We ran hybrid DFT (HSE06) on AlInAg2Se4 (I-4) and found that its calculated minimum direct band gap is 1.60 eV, its calculated band gap with SOC is 1.54 eV, its density is 5.28 g/cm^3 and its signed distance to the hull of all other phases (positive above) is 1 meV per atom.
We ran hybrid DFT (HSE06) on BiSbTe2S (R3m) and found that its calculated minimum direct band gap is 0.68 eV and its calculated band gap with SOC is 0.06 eV.
When Sn4AuRb3 (Pmmn) is calculated with hybrid DFT (HSE06), the calculated minimum direct band gap is 1.21 eV and the calculated band gap with SOC is 0.95 eV.
When W2HoLiO8 (C2/c) is calculated with hybrid DFT (HSE06) (remark: 4f levels left out), the calculated minimum direct band gap is 5.04 eV and the calculated band gap with SOC is 4.95 eV.